Crystal  Space group  Case  Method  Specific surface energy [J/m^2]
TiVC (100) surface  No. 119  4.1 Å slab  MACE-MPA-0 (machine-learned potential)  2.14